Within HSE06, the orthorhombic KY<sub>2</sub>CuS<sub>4</sub>(001) surface in Cmcm (KCuS-terminated, with S beneath, from the bulk band edges) is found to have a CBM depth below vacuum of 3.06 eV.
Within HSE06, the trigonal LaTiSbO<sub>6</sub>(2-1-12) surface in P312 (O-terminated, with 2 O beneath, from the bulk band edges) is found to have a CBM depth below vacuum of 3.66 eV.
the triclinic K<sub>2</sub>S<sub>2</sub>O<sub>8</sub>(001) surface in P-1 (O-terminated, with O and K beneath, from the bulk band edges) was studied in r²SCAN, where its CBM depth below vacuum equals 2.58 eV.
Within HSE06, the rhombohedral Gd<sub>2</sub>(C<sub>3</sub>H<sub>2</sub>O<sub>6</sub>)<sub>3</sub>·6H<sub>2</sub>O(0001) surface in R32 (terminated by 3 H, with 3 H, 3 O and Gd beneath, from the bulk band edges) is found to have a CBM depth below vacuum of 1.32 eV.
Within HSE06, the rhombohedral Ba<sub>3</sub>(PO<sub>4</sub>)<sub>2</sub>(0001) surface in R-3m (Ba-terminated, with 3 O beneath, from the bulk band edges) is found to have a CBM depth below vacuum of -1.75 eV.
Within r²SCAN, the (100) surface of CuAu-ordered GaAlAs2 in P-4m2 (ending in GaAs over AlAs, from the bulk band edges) is found to have a CBM depth below vacuum of 3.94 eV.
the tetragonal NaAlH<sub>4</sub>(112) surface (H-terminated, with H beneath, from the bulk band edges) was studied in r²SCAN, where its CBM depth below vacuum equals 1.76 eV.
the rock-salt KH(210) surface (KH-terminated, with KH beneath, from the bulk band edges) was studied in HSE06, where its CBM depth below vacuum equals 0.07 eV.
Within HSE06, the monoclinic AgSbSO<sub>2</sub>F<sub>6</sub>(010) surface in P2<sub>1</sub>/c (terminated by O (out of SO), with F, F, O, S (out of SO) and 2 F beneath, from the bulk band edges) is found to have a CBM depth below vacuum of 4.91 eV.
the rhombohedral PdHfF<sub>6</sub>(01-12) surface in R-3 (F-terminated, with 2 F beneath, from the bulk band edges) was studied in HSE06, where its CBM depth below vacuum equals 5.20 eV.
Within HSE06, the orthorhombic Ba<sub>2</sub>ReO<sub>5</sub>(101) surface in Pnma (terminated by 2 O, with Ba beneath, from the bulk band edges) is found to have a CBM depth below vacuum of 1.64 eV.
The (100) surface of MgV2O6 in C2/c (ending in O over O, V and O, from the bulk band edges) was studied in HSE06, where its CBM depth below vacuum equals 6.07 eV.